formula  symmetry  case  functional  theoretical smallest direct gap [eV]  experiment
CaMg2Sb2  P-3m1  (0001) biaxial strain, ε∥ = -1.5%, ε⊥ = 0  PBE0@PBE  2.886  -
ZnO  F-43m  +2.25% biaxial strain in the (001) plane  HSE06  2.285  unstrained ZnO (zinc blende, F-43m): band gap 3.27 eV
AgNCO  R3m  -  PBE0@PBE  4.188  -
Ga2AlP2Sb  I-4m2  -  HSE06@PBE  1.202  -